Computed values

Q: What does DD-RSH-CAM give for C on Mg's site in rutile MgF2 (P42/mnm)?
A: The minimum C–F interatomic distance in charge state -4 is 1.88 Å and the displacement of C from the lattice site in charge state -4 is 1.91 Å.